Calculated properties

Task: estimate the GGA-PBEsol result for a (10-11) slab of rhombohedral intermetallic YGa3 (space group R-3m) (d_slab = 10.4 Å).
Answer: density of states within about 0.2 eV of the Fermi level 0.415 states/eV per atom

Task: estimate the N12 result for hexagonal scandium gallium germanide Sc3Ga4Ge2 (space group P-62m).
Answer: density of states within about 0.2 eV of the Fermi level 0.430 states/eV per atom

Task: estimate the r²SCAN result for tetragonal intermetallic RhPt (space group P4/nmm).
Answer: density of states within about 0.2 eV of the Fermi level 1.462 states/eV per atom and mean Fermi velocity 3.725 10⁵ m/s

Q: What does GGA-PBEsol give for Ca2Pd2In3 (space group C2/m)?
A: The density of states within about 0.2 eV of the Fermi level is 0.426 states/eV per atom, the shear modulus (Hill average) is 31.10 GPa, the Young's modulus (Hill average) is 80.85 GPa, the Poisson's ratio (Hill average) is 0.300, the longitudinal speed of sound in a polycrystal is 4.006 km/s and the transverse speed of sound in a polycrystal is 2.143 km/s.

Task: estimate the optB88-vdW result for a (101) slab of tetragonal intermetallic MoPt3Cu2 (space group P4/mmm) (d_slab = 10.7 Å).
Answer: density of states within about 0.2 eV of the Fermi level 0.675 states/eV per atom

Task: estimate the vdW-DF-C09 result for CaTaIr (space group P4/nmm).
Answer: density of states within about 0.2 eV of the Fermi level 0.650 states/eV per atom

Q: What does GGA-PBEsol give for a (110) film of intermetallic NbNi2Sn (around 11 angstroms thick, outermost tin swapped out for aluminum)?
A: The density of states within about 0.2 eV of the Fermi level is 0.697 states/eV per atom.

Q: What does GGA-PBEsol give for the (11-20) surface of AgZn2Ga (space group R3m) (4.4 Å film)?
A: The density of states within about 0.2 eV of the Fermi level is 0.380 states/eV per atom.